- CoIrRbS3 (P2_1/m): DFT (r2SCAN) energy above hull 20 meV/atom, cohesive energy 4.31 eV/atom, density 5.61 g/cm³, formation energy with spin-orbit coupling -0.734 eV/atom